First-principles data

At the r2SCAN with semicore states level, an O atom (bonded to 1 In and 3 Zn at 1.98 to 2.07 Å) in amorphous InGaZnO₄ with a low mass density of 4.75 g cm⁻³ (defect-free, quenched sample 5) (remark: such values missed their lab check; a learned potential made the glass) shows a quadrupole coupling C_Q of ¹⁷O of 2.94 MHz.